- Mo(CH3C(CH2)(CH3)N)((CH3)3CN)Cl2 adsorbed on Mo(110): RPBE//rev-vdW-DF2 (remark: the same calculation in rev-vdW-DF2 missed its lab check) energy of formation from Mo(s), CH4(g), NH3(g), HCl(g) and H2(g) 5.02 eV
- Al substituting for Co at the coincidence interface of B20 CoSi(001) with O-terminated α-quartz SiO2(0001), substituting for Co 1.3 Å from the interface plane, one solute atom per 1.54 nm², matched at 8:7 surface cells, rotated by 0°, SiO2 strained by 2.9% and 1.8%: r2SCAN (remark: not checked against measurements; an idealized interface, with no sites tried inside the SiO2; the partner has distorted; the host has moments that may be an artifact; the interface was relaxed in a higher electronic state) segregation energy from substitutional solution in the CoSi bulk (negative when the solute is bound) -2.42 eV
- amorphous Al2O3, reaction Al-O + H2 → Al-H + H-O of one molecule with one Al-O bond, at one 1.83 Å bond picked as typical, with the attacked Al bonded to 5 O, and the leaving O to 3 Al at angles of 98° and 107° to the bond: transition-state theory on r2SCAN+rVV10 (remark: not checked against measurements; a learned potential made the glass; may be several orders of magnitude too high; the search is unsure in glasses with a metal; no tunnelling or back reaction) log10 per-bond rate (s⁻¹, equilibrated with 1 bar of gas, 25 °C) -39.8
- BaTiO3 (#99), tetragonal perovskite structure, in tension along [001], other stresses relaxed: r2SCAN (remark: in r2SCAN the structure is unstable, or nearly so, even before it's strained; the structure may change to another form before the highest stress) deformation energy ΔE at 42.5% strain in tension 172.9 meV atom⁻¹, deformation energy ΔE at 45% strain in tension 198.1 meV atom⁻¹, deformation energy ΔE at 47.5% strain in tension 226.1 meV atom⁻¹, deformation energy ΔE at 50% strain in tension 256.6 meV atom⁻¹, deformation energy ΔE at 52.5% strain in tension 289.1 meV atom⁻¹, deformation energy ΔE at 53.6% strain in tension 303.1 meV atom⁻¹
- Si(100)-(2×1) with H-Si-Si-H surface dimers (one H per dimer atom), reaction Si-H* + PCl3 → Si-Cl* + PHCl2, A = 1.18 nm² per cell: HSE06-D3(BJ)//r2SCAN+rVV10 (remark: r2SCAN+rVV10 missed its lab check on barriers) reaction barrier from the adsorbed state 1.34 eV, ΔE_TS (vs. separated reactants) 0.87 eV
- 4H-SiC (#186), substitutional La impurity at the Si site, 4H phase, silicon k position, q = -1, 1×10²⁶ defects/m³, orientation-averaged, no scattering by free electrons or holes: PBEsol (partly with r2SCAN force constants) + T-matrix and Boltzmann transport (remark: the same calculation in r2SCAN missed its lab check on dopants that give free carriers; the defect's scattering is probably a little low; from a small supercell, whose images affect the defect strongly) relative decrease in lattice thermal conductivity κ_L at 300 K 72 %, increase in thermal resistivity at 300 K 5.9 m K/kW
- NH2* on Al-terminated θ-CuAl2(001), in-plane cell area 1.46 nm²: rev-vdW-DF2 (remark: the surface itself rearranges; at best metastable in rev-vdW-DF2; may be far too high, as forms that rebuild the surface were set aside) work function of the adsorbate-covered surface at 14.4 per nm² 2.31 eV
- monoclinic HfO2, Ag interstitial, total spin moment of 1 μB in the 0 charge state and 0 μB in the -1 charge state: DD-r2SCAN (remark: one charge is never the lowest (negative U)) ΔQ (0/-1) 5.91 amu^½ Å, maximum ionic displacement between the 0 and -1 charge states 0.63 Å
- low-density a-InGaZnO4 (ρ = 5.24 g/cm³), Ga atom (bonded to 4 O; 3.46 Å from the defect) at an O vacancy holding one H (charge -1; as H on metal; the missing O was bonded to 2 In and 1 Ga; nearest metals In at 1.6 Å, In at 2.0 Å, In at 2.9 Å, In at 3.5 Å and Ga at 3.5 Å): LAK on r2SCAN geometries (remark: such values missed their lab check; a learned potential made the glass; metals trap two of the electrons, and in HSE06 such forms are almost never as stable as charge +1) quadrupole interaction constant C_Q of the ⁷¹Ga nucleus 16.1 MHz
- amorphous Ga2O3, O atom (bonded to 3 Ga; 2.80 Å from the defect) at interstitial H (charge +1; as a hydroxyl; nearest metals Ga at 2.5 Å, Ga at 2.7 Å, Ga at 2.8 Å, Ga at 2.8 Å and Ga at 2.8 Å): r2SCAN (remark: not checked against measurements; a learned potential made the glass; without the cell's charged background, about 0.2 eV higher per unit of positive charge; with the core hole its sign may differ) O 1s BE shift (initial state only) vs. mean O BE of the defect-free film 0.46 eV, change in the atom's initial-state O 1s binding energy on introducing the defect 0.25 eV
- gas-phase reaction GeCl4(PMe3) → GeCl4 + PMe3: PBE0-D3(BJ) Ge-P bond distance to the departing ligand in the reactant complex 2.446 Å, total Wiberg-Mayer bond order to the dissociating ligand 0.61, relaxed bond stiffness (inverse compliance) of the bond being cleaved 91 N/m, QTAIM charge of the leaving ligand in the reactant 0.37 e, non-ZPE-corrected dissociation energy to fragments in their unrelaxed geometries 181 kJ/mol
- aqueous cleavage of the B-N bond of B(NH2)(OH)-NHB(NH2)2 (a cluster model of boron nitride) by acid hydrolysis with H3O⁺, extra explicit waters: 3, etchant: 1 M, mechanism: associative: ωB97M-V/SMD//B3LYP-D4 (remark: this method missed its lab check) E_el(reactant complex) − E_el(separated reactants) -83.8 kJ/mol, electronic energy of the first transition state (B-O bond formation) relative to the separated reactants -61.9 kJ/mol, E_el(INT1, adduct) − E_el(separated reactants) -85.2 kJ/mol, electronic energy of TS2 (2 H transfers) relative to the separated reactants -64.7 kJ/mol, electronic energy of the adduct intermediate IM2 with respect to the separated reactants -116.8 kJ/mol, electronic energy of the third transition state (3 hydrogen transfers) with respect to the isolated reactants -63.2 kJ/mol
- ZrC (#225), brittle cleavage parallel to the (211) crystallographic plane, a cut that shares one atomic plane's atoms between the two sides, with C outermost on one side and Zr on the other: r2SCAN+rVV10 on r2SCAN geometries (remark: not checked against measurements; may depend on the slab's thickness; a molecule has left the face, so the crystal has begun to decompose; r2SCAN probably overstates the clean faces' magnetism) Griffith work of fracture after relaxation in a 1×1 in-plane cell (both fracture surfaces together) 6.15 J/m^2
- (101) face of alpha-cristobalite SiO2 carrying 4.9 hydroxyls per square nanometre as single silanols, C atom (in a molecule with no bond to the surface; bonded to 2 H and 2 C; one of 2 alike) of intact adsorbed 3-hexyne, surface concentration Γ = 0.61 nm⁻²: r2SCAN ΔSCF on r2SCAN+rVV10 geometries (remark: not checked against measurements) core-level C 1s binding-energy shift (relative to C bonded to 2 H and 2 C in gaseous hexyne) -0.31 eV, initial-state part of the C 1s shift (relative to C bonded to 2 H and 2 C in gaseous hexyne) 0.39 eV, final-state (screening) part of the C 1s shift (relative to C bonded to 2 H and 2 C in gaseous hexyne) -0.70 eV
- bare W(110), reaction BuCCH → C6H9* + H* (by C-H scission; BuCCH = 1-hexyne), 1.13 nm² cell, gas at 10 Pa: transition-state theory on r2SCAN+rVV10 (remark: this method missed its lab check on sticking probabilities; assumes that the H is carried off) log10 of the net rate per site in s⁻¹ at 150 °C, for this reaction in the absence of competing ones 0.7, log10 of the net rate per site in s⁻¹ at 250 °C, for this reaction in the absence of competing ones 3.1, log10 of the net rate per site in s⁻¹ at 350 °C, for this reaction in the absence of competing ones 4.2, log10 of the net rate per site in s⁻¹ at 450 °C, for this reaction in the absence of competing ones 4.3
- the gas-phase reaction HF + SiH(OSiH3)3 → H2 + SiF(OSiH3)3, second reactant: a molecular model of a hydride; surface modeled: silica: PW6B95-D3(BJ)//ωB97X-D3(BJ) (remark: not checked against measurements) activation enthalpy at 298 K relative to the separated reactants on the singlet surface 109.6 kJ/mol
- electron-induced loss of a singly charged chlorine cation from gas-phase MoCl4Br leaving neutral MoCl3Br and 2 free electrons: r2SCAN-D4//ωB97X-D3(BJ) (remark: not checked against measurements) thermochemical threshold at 0 K 15.10 eV
- chlorine–gallium neutral-atom pair in isolation, pair energy minus the sum of the isolated-atom energies, lowest state found: scalar-relativistic ωB97M-V (remark: not checked against measurements) interaction energy at a separation of 1.1 Å 50.59 eV, interaction energy at a separation of 1.2 Å 31.93 eV, interaction energy at a separation of 1.3 Å 19.17 eV, interaction energy at a separation of 1.4 Å 10.53 eV, interaction energy at a separation of 1.5 Å 4.759 eV, interaction energy at a separation of 1.6 Å 0.965 eV
- reaction WO2Cl2(g) + 5 SiH3N(CH3)2(g) → WSi2(s) + 5 CH3NCH2(g) + SiCl2(g) + 2 SiO(g) + 10 H2(g): ωB97M-V with measured sublimation enthalpies and rev-vdW-DF2's formation energy of the solid (remark: this method missed its lab check) enthalpy change of the reaction at 298 K 8.03 eV
- the reaction SiClN(CH3)2* → SiN(CH3)2* + Cl* on Si-terminated CoSi2(111): rev-vdW-DF2 (remark: not checked against measurements) reaction energy with each species adsorbed separately 0.30 eV
- free-standing (111) slab of monoclinic (P21/c) ZrO2 with 8 cation layers, H2O coverage of 4 per 49 Å² on each side: LDA on r2SCAN+rVV10 geometries (remark: not checked against measurements; sensitive to the arrangement of H) absolute electrostatic potential energy difference between the vacuum regions on either side of the slab 0.00 eV
- rhodium–lanthanum neutral-atom pair in isolation, pair energy minus the sum of the isolated-atom energies, lowest state found: scalar-relativistic MP2 (remark: not checked against measurements) interaction energy at a separation of 0.6 Å 1910.2 eV, interaction energy at a separation of 0.7 Å 1100.5 eV, interaction energy at a separation of 0.9 Å 418.4 eV, interaction energy at a separation of 1 Å 254.8 eV, interaction energy at a separation of 1.1 Å 153.7 eV, interaction energy at a separation of 1.2 Å 91.60 eV
- gas-phase ion-pair formation e⁻ + GeCl3(OMe) → GeCl3⁻ + OCH3⁺ (rearranged) + e⁻: r2SCAN-D4//ωB97X-D3(BJ) (remark: not checked against measurements) thermochemical threshold at 0 K 7.07 eV
- Co_6 cluster on the clean TiC(100) surface, no reaction with the surface: RPBE (remark: the same calculation in r2SCAN+rVV10 missed its lab check) energy of the heaped or upright form less the flat-lying form 0.09 eV
- chlorine abstraction from CpTiCl3* by AlH(CH3)2* yielding CpTiCl2* and AlH(CH3)2Cl* on the Al-terminated (110) surface of Al3Ti: harmonic transition-state theory on rev-vdW-DF2 (remark: this method missed its lab check on barriers) 200 °C forward rate constant per site at unit coverages, log10(k/s⁻¹) 10.8, 300 °C forward rate constant per site at unit coverages, log10(k/s⁻¹) 10.8, 400 °C forward rate constant per site at unit coverages, log10(k/s⁻¹) 10.8, log10(k_rev/s⁻¹) at 300 °C, per site at unit coverages 3.3
- V_O near the interface of m-HfO2 (001) over amorphous SiO2, at a depth of 2.0 Å in amorphous SiO2 from interface 1, 2-fold coordinated by Si: HISS (remark: one site in one model; a metastable level in HSE06; a nearby site is lower; a lower state of another sort isn't counted; the same calculation in HSE06 missed its lab check) E_t − E_V (+1/0, m-HfO2) 4.87 eV
- CH2CO* fragmentation step giving CH2* + CO* on an Co(0001) slab: harmonic transition-state theory on r2SCAN+rVV10//rev-vdW-DF2 (remark: the same calculation in rev-vdW-DF2 missed its lab check on barriers) log10(k_rev/s⁻¹) at 300 °C, per site at unit coverages 8.0, log₁₀ of the surface reaction probability per collision from the gas phase at 300 °C 0.0
- reaction InH2(NH3)(g) + e⁻ → InH2⁻(g) + NH3(g): ωB97M-V//ωB97X-D3(BJ) (remark: not checked against measurements) thermochemical threshold at 0 K -0.78 eV
- gas-phase dissociative ionization e⁻ + Ti(CF3)(OMe)3 → Ti(OMe)3⁺ + CF3 + 2 e⁻: ωB97M-V//ωB97X-D3(BJ) (remark: not checked against measurements) thermochemical threshold at 0 K 9.35 eV
- La3Se4 (#220), cell and coordinates from the r²SCAN meta-GGA: HSE06 (remark: without dispersion, so weakly bound layers or chains may lie too far apart) product of bulk resistivity and electron mean free path, ρ₀λ, for constant mean free path 25.5 ×10⁻¹⁶ Ω m²
- an isolated pair of neutral O and Au atoms, lowest electronic state found, head-on collision, by centre-of-mass energy: scalar-relativistic LDA (remark: not checked against measurements) minimum interatomic separation R_min in a collision at 1 eV 1.425 Å, minimum interatomic separation R_min in a collision at 3 eV 1.377 Å, minimum interatomic separation R_min in a collision at 10 eV 1.268 Å, minimum interatomic separation R_min in a collision at 30 eV 1.113 Å, minimum interatomic separation R_min in a collision at 100 eV 0.898 Å, minimum interatomic separation R_min in a collision at 300 eV 0.695 Å
- aqueous Ge-Sn scission with F⁻ as the etching species (GeF3-SnH3 cluster for GeSn), extra explicit waters: 3, etchant: 1 M, mechanism: associative: PBE0-D3(BJ)/SMD//B3LYP-D4 (remark: this method missed its lab check) free energy of activation ΔG_act (25 °C, max. rise from reactants or any prior minimum) 115.7 kJ/mol, base-10 logarithm of the per-bond Eyring rate in s⁻¹ at 25 °C and an etchant concentration of 1 mol L⁻¹ -7.5